| formula | space group | system | functional | remark | Fermi contact hyperfine parameter a of ¹¹⁵In [MHz] | axial hyperfine parameter b for indium-115 (with A∥ = a + 2b) [MHz] |
|---|---|---|---|---|---|---|
| diamond cubic Si | - | Te_Si-In_Si complex, charge 0, spin 1/2, about C3v symmetry, nucleus: In with 3 Si at 2.50 Å and 1 Te at 2.85 Å, part of the defect, 4.35 Å from the atom with the most spin | r²SCAN on HSE06 geometries | the cell is far too small for this state; the isotropic part lacks core polarization; in a test radical the isotropic part was over 25% off the all-electron value | 41.4 | 3.68 |
| InGaZnO4 | P2/m, no. 10 | Co_Ga, Ga and Zn ordered in rows, charge -1, spin 3/2, about Cs symmetry, nucleus: In with 6 O at 2.15 to 2.22 Å, 3.6 Å from the atom with the most spin, mean of 2 alike | r²SCAN on HSE06 geometries | rough, as it's sensitive to the k-mesh; the isotropic part lacks core polarization | 6.30 | 0.49 |
| bixbyite In2O3 | Ia-3, no. 206 | F_i-Zn_In complex, charge -1, spin 1/2, on the In site with 6 O at a mean 2.18 Å, about C1 symmetry, nucleus: In with 6 O at 2.13 to 2.27 Å, 2.27 Å from the atom with the most spin | HSE | the isotropic part lacks core polarization | -70.9 | -2.39 |
| monoclinic HfO2 | P21/c, no. 14 | H_i-In_Hf complex, charge -1, spin 1/2, about C1 symmetry, nucleus: In with 7 O at 2.09 to 2.37 Å, part of the defect, 4.22 Å from the atom with the most spin | r²SCAN on HSE06 geometries | this charge is never the stable one; the isotropic part lacks core polarization | 4.75 | 0.19 |